Compound	Symmetry	Functional	Result
Sc6PtAs2	P-62m	r2SCAN meta-GGA	ε″ (interband, 3 eV) 9.0; ε″ (interband, 5 eV) 9.0
NbCoRh2	P4/mmm	r2SCAN meta-GGA	calculated band gap 0.0 eV
BaAuScS3	P21/m	r2SCAN meta-GGA	number of 5p electrons per barium atom in filled states 6.0; occupied Ba 5p band centre relative to the VBM -13.27 eV; number of 5d electrons per gold atom in filled states 9.6; occupied Au 5d band centre relative to the VBM -4.24 eV; number of 3d electrons per scandium atom in filled states 1.6; number of 3p electrons per sulfur atom in filled states 5.0
SrMg2Pd2	I4/mmm	r2SCAN meta-GGA	strontium 4d density of states at the Fermi energy per eV per strontium atom 0.38; palladium 4d density of states at the Fermi energy per eV per palladium atom 0.11
KLaVS4	P-1	r²SCAN+rVV10	mean atomic volume 26 Å3/atom
Hf6ZnSe2	P-62m	r2SCAN meta-GGA	optical dielectric constant (real part, 633 nm) -1.9; imaginary relative permittivity (2nk) at 633 nm 28
perovskite sodium uranate(V)	-	r²SCAN+U	electron effective mass m_n* (density of states) 5.3 mₑ; N_c at 300 K 3.1e+20 cm^-3; energy distance to the next-lowest conduction band with the same spin orientation 0.00 eV; energy offset ΔE to the next same-spin valence band 0.00 eV
LaCuAl	P-62m	r2SCAN meta-GGA	spectral width of the indefinite-permittivity range 0.00 eV; mean imaginary part of the interband dielectric function from 800 to 2500 nm 44